Calculated properties

rev-vdW-DF2 predicts that tBuOH adsorbed on bare NiSi(010), in the setting Pnma, whose b is the shortest axis (adsorbed as the whole molecule, 0.89 per square nanometre) (remark: the thin slab distorts; the surface is metastable, as it has a lower form) has a shortest bond from adsorbate O to surface Si of 1.86 Å.
rev-vdW-DF2 gives SiCl2OC(CH3)(CHC(CH3)(O)) on a PtSi(011) surface with an outermost Si layer (Miller indices for b < a < c) (remark: some starts fell apart, so it may be short-lived) a shortest bond from adsorbate O to surface Si of 1.67 Å, a shortest bond from adsorbate C to surface Si of 1.96 Å, a shortest bond from adsorbate Si to surface Si of 2.34 Å, a longest C-C bond length within the adsorbate of 1.52 Å, a longest C-O bond length within the adsorbate of 1.45 Å and a O-Si bond length within the adsorbate of 1.64 Å.
rev-vdW-DF2 predicts that CO2 adsorbed on Si-terminated tetragonal MoSi2(112) precovered with 7.3 O per nm² (1.24 nm² cell) (remark: the surface itself rearranges; the layer rearranges into a lower form than its reference; the layer has a lower arrangement that the search missed; may include a further rebuilding of the surface) has a shortest bond from adsorbate O to surface Si of 1.77 Å, a shortest bond from adsorbate C to surface Si of 1.94 Å and a O-C bond length within the adsorbate of 1.31 Å.
rev-vdW-DF2 gives SiH3OCH(CH3)2 adsorbed on Si-terminated C49-TiSi2(021) (axes a < c < b) a shortest bond from adsorbate O to surface Si of 2.08 Å, a C-C bond length within the adsorbate of 1.51 Å, a C-O bond length within the adsorbate of 1.49 Å, a O-Si bond length within the adsorbate of 1.71 Å and a longest Si-H bond length within the adsorbate of 1.49 Å.
rev-vdW-DF2 predicts that an adsorbed O atom on the Si-terminated CoSi2(111) surface precovered with 3.6 CO/nm² (in-plane cell area 1.12 nm²) has a shortest bond from adsorbate O to surface Si of 1.61 Å and a shortest bond from adsorbate O to surface Co of 2.04 Å.
r2SCAN+rVV10 gives HCOOH adsorbed on dehydrated a-SiO2 with strained, exposed Si sites and a free OH density of 1.4 nm⁻² (adsorbed as the whole molecule, 0.69 per square nanometre) (remark: one small patch, and a learned potential made the glass; the surface is metastable, as it has a lower form; at best metastable, as a reacted form is lower in r2SCAN+rVV10) a shortest bond from adsorbate O to surface Si of 1.86 Å, a largest change in C-O bond length on adsorption of -0.045 Å, a largest change in C-H bond length on adsorption of -0.008 Å and a largest change in O-H bond length on adsorption of 0.002 Å.
rev-vdW-DF2 gives SiHOC(CH3)(CHC(CH3)(O)) adsorbed on Co/Si-terminated CoSi(100) a shortest bond from adsorbate O to surface Si of 1.81 Å, a shortest bond from adsorbate C to surface Co of 2.08 Å, a shortest bond from adsorbate Si to surface Co of 2.25 Å, a shortest bond from adsorbate Si to surface Si of 2.42 Å, a shortest bond from adsorbate H to surface Co of 1.74 Å and a longest C-C bond length within the adsorbate of 1.51 Å.
rev-vdW-DF2 predicts that OH on the Si-terminated (10-12) surface of NbSi2 has a shortest bond from adsorbate O to surface Si of 1.75 Å, a shortest bond from adsorbate O to surface Nb of 2.30 Å and a O-H bond length within the adsorbate of 0.98 Å.
rev-vdW-DF2 predicts that oxygen adatom on silicon-precovered ruthenium (0001) (15.7 × 10¹⁴ Si atoms/cm²) (in-plane cell area 1.02 nm²) (remark: the layer is metastable) has a shortest bond from adsorbate O to surface Si of 1.69 Å.
rev-vdW-DF2 gives OH on the Si-terminated (10-12) surface of TaSi2 a shortest bond from adsorbate O to surface Si of 1.76 Å, a shortest bond from adsorbate O to surface Ta of 2.28 Å and a O-H bond length within the adsorbate of 0.97 Å.
rev-vdW-DF2 gives SiCl2OH adspecies on the Si termination of tetragonal WSi2(112) (remark: some starts fell apart, so it may be short-lived) a shortest bond from adsorbate O to surface Si of 1.83 Å, a shortest bond from adsorbate Si to surface W of 2.50 Å, a shortest bond from adsorbate Si to surface Si of 2.67 Å, a O-H bond length within the adsorbate of 0.98 Å, a O-Si bond length within the adsorbate of 1.83 Å and a Si-Cl bond length within the adsorbate of 2.10 Å.
rev-vdW-DF2 gives SiO on the Si-terminated (111) surface of NiSi2 a shortest bond from adsorbate O to surface Si of 1.68 Å, a shortest bond from adsorbate Si to surface Ni of 2.49 Å, a shortest bond from adsorbate Si to surface Si of 2.50 Å and a O-Si bond length within the adsorbate of 1.73 Å.